Calculated properties

[DFT-r2SCAN] Ba3H4S5 (P-3m1): conduction-band effective mass = 0.90 m_e
[r2SCAN+rVV10] BaIn2Te4 (I-4): conduction-band effective mass = 0.29 m_e
[DFT-r2SCAN] PbGeTeO6 (P312): conduction-band effective mass = 0.44 m_e
[r2SCAN+D4] Ga4GeSiS4 (R3m): conduction-band effective mass = 0.49 m_e